Computed values

1. Li4Zn(NH2)6 [C2221]: r²SCAN nearest neighbours (N–H) 1.02 Å, nearest neighbours (Zn–N) 2.04 Å, nearest neighbours (Li–N) 2.05 Å